Calculated properties

At the RPBE level, an ordered alloy with La on 1 of 16 Mo sites in Mo (space group Im-3m) (neutral Mo15La cell of symmetry Pm-3m, in tension along [100], other stresses relaxed) shows a true tensile stress (at 11.2% tensile strain) of 19.8 GPa and a true tensile stress (at 12.5% tensile strain) of 19.2 GPa.